Formula	Case	Theory	Remark	Quadrupole coupling eQVzz/h of ²⁷Al [MHz]
2H-AlN	N vacancy complexed with substitutional Zr on the Al site, charge 0, spin 1, about Cs symmetry, nucleus: Al with 4 N at 1.88 to 1.90 Å, 3.31 Å from the atom with the most spin, mean of 2 alike	DD-PBE0 on HSE06 geometries	the sign means little, as η is near 1	-1.70